Calculated properties

| crystal | space group | case | theory | remark | result |
|---|---|---|---|---|---|
| Be in 15 nm of Ga21In15N36 | - | - | VASP (HSE06 on PBE+U geometries) | - | trap level above the valence band edge 0.8785 eV; barrier to non-radiative electron capture 0.101 eV; log10 of the trap-assisted (SRH) recombination lifetime -9.30 s |
| Ti Σ7(21-30) GB + Be + Ni | - | - | VASP (PBEsol) | - | grain boundary energy per unit area -0.053 J m⁻²; interface separation work (W_sep) 3.89 J m⁻²; solute segregation energy ΔE_seg -0.660 eV per solute |
| TlSbF6 | R-3 | - | r2SCAN | - | ρ 5.66 g cm⁻³; energy relative to competing phases -169 meV/atom; E_coh 3.71 eV per atom |
| sulfur-bridged dimer F-Si(O)(O)-S-Si-OH strained by −1.5% | - | - | PBE | - | ΔE(strain + steric) 0.77 eV per dimer; ionisation potential 5.10 eV |
| rhombohedral Br2CZr2 | R-3m | - | rev-vdW-DF2 | - | sliding energy barrier 1.19 meV Å⁻²; barrier height for layer gliding (at the higher-barrier gap where there are two) 1.19 meV Å⁻² |
| SnS, doped with 10^20.22 cm⁻³ Na, grown at 700 °C with anion share 1 | - | - | HSE (33% exact exchange) | - | E_A − E_V 0.00140 eV |
| inverse perovskite BaH3Li | - | - | r2SCAN+U ΔSCF, scaled to measurement | - | energy of the first 4f → 5d absorption band of Eu²⁺ 2.75 eV; 5d → 4f emission energy E_em of Eu²⁺ 2.36 eV |
| PbZrO3 | Ima2 | - | r2SCAN | - | net spin moment 0.00 μB per atom |
| ZnTe, doped with 10^19.42 cm⁻³ P, grown at 600 °C with anion share 0.3 | - | - | VASP (PBEsol) | an upper limit | log₁₀ of the concentration of compensating charges in cm⁻³ 12 |
| L12 Ga3Sc | Pm-3m | - | r2SCAN | - | net spin moment 0.00 μB per atom |
| GaSb doped to 10^19.35 cm⁻³ with zinc, grown at 425 °C in 10^−1 bar of hydrogen with the anion chemical potential a fraction 0.75 of the way from the anion-poor to the anion-rich limit, and subsequently annealed at 425 °C | - | - | VASP (PBEsol with hybrid band edges) | in holes, at the solubility limit | log10 of the doping limit in cm⁻³ 20.13 |
| GeNCl | P4/nmm | - | r2SCAN+D4 | - | net spin moment 0.00 μB per atom |
| monoclinic Bi9K7O24 | Pm | - | r2SCAN | - | atomic volume 14.8 A^3/atom |
| trigonal LaRu4Th | P-3m1 | (0001) surface plane | PBE | - | electron work function 2.40 eV |
| orthorhombic O3PbSr | - | - | r2SCAN | - | net spin moment 0.00 μB per atom |
| CuScTe2 | I-42d | - | r2SCAN | - | formation enthalpy -0.75 eV per atom |
| hexagonal Ca3CrHN3 | P6_3/m | - | r2SCAN+rVV10 | - | calculated band gap 1.80 eV |
| SrGaAsO | P63mc | - | r2SCAN | - | hydrogenic donor ionization energy E_D 16.85 meV; a_B* of a hydrogen-like donor 33.3 angstrom; static relative permittivity ε_r screening a point charge 12.2 |
| Si_(1−x)Ge_x (x = 20%) co-doped with 10^19.15 cm⁻³ Ga and 10^19.1 cm⁻³ As and grown at 700 °C | - | - | VASP (PBEsol with hybrid band edges) | - | log₁₀ of the hole density in cm⁻³ 18.19; E_A − E_V 0.0361 eV; dopant supersaturation -0.0658 eV |
| tetragonal F2O4PSb | P4/n | - | r2SCAN | - | formation enthalpy -2.18 eV per atom |
| trigonal As2SrZn2 | P-3m1 | - | HSE06 | - | calculated direct gap E_g^dir 1.15 eV |
| orthorhombic Cs2Pt2Sn | Immm | (001) surface plane | PBE | - | electron work function 1.22 eV |
| tetragonal AlB2Mo2 | P4/mbm | - | PBEsol | - | net spin moment 0.00 μB per atom |
| Na3TaO4 | P2/c | - | HSE06 | - | calculated direct gap E_g^dir 6.34 eV |